At the HSE06 level, monoclinic Zr3Pt2Si4 in C2/m, no. 12 ((010) in-plane biaxial strain of +1.5%) shows a DOS near EF (about ±0.2 eV) of 0.196 states/eV per atom. At the r²SCAN level, orthorhombic Hf3B4 in Immm, no. 71 (15 GPa) shows a DOS near EF (about ±0.2 eV) of 0.331 states/eV per atom. According to GGA-PBEsol, tetragonal BaPbRhGe2 in I4mm, no. 107 has a DOS near EF (about ±0.2 eV) of 0.370 states/eV per atom, a Voigt–Reuss–Hill shear modulus of 37.09 GPa, a Hill-averaged Young's modulus of 96.12 GPa, an elastic stiffness constant C11 of 139.5 GPa, an elastic stiffness constant C12 of 44.77 GPa and an elastic stiffness constant C13 of 52.79 GPa. According to HSE06, Au2MnGeSe4 in I-42m has a DOS near EF (about ±0.2 eV) of 0.009 states/eV per atom and a maximum site-projected spin moment of 4.575 μ_B. According to r²SCAN, monoclinic Cu3HgZn in C2/c, no. 15 has a DOS near EF (about ±0.2 eV) of 0.257 states/eV per atom. At the LDA level, orthorhombic LaZnGa in Ima2, no. 46 shows a DOS near EF (about ±0.2 eV) of 0.516 states/eV per atom. At the HSE06 level, CrSn2 in P6222 (-1.5% biaxial strain in the (0001) plane) shows a DOS near EF (about ±0.2 eV) of 0.406 states/eV per atom, a degree of spin polarisation around EF of -15.02 % and a maximum site-projected spin moment of 3.673 μ_B. According to LDA, LiBi in P63/mmc (remark: doubtful) has a DOS near EF (about ±0.2 eV) of 0.367 states/eV per atom. At the WC level, orthorhombic Ni2In3Bi in Fmm2, no. 42 shows a DOS near EF (about ±0.2 eV) of 0.493 states/eV per atom. At the r²SCAN level, orthorhombic GeSi7C2 in Imm2, no. 44 (1.5 GPa) shows a DOS near EF (about ±0.2 eV) of 0.054 states/eV per atom. At the v2-sregTM level, rhombohedral BAl3PSb3 in R3m, no. 160 shows a DOS near EF (about ±0.2 eV) of 0.086 states/eV per atom. At the GGA-PBEsol level, tetragonal Pd2CuIn in P4/mmm, no. 123 shows a DOS near EF (about ±0.2 eV) of 0.210 states/eV per atom.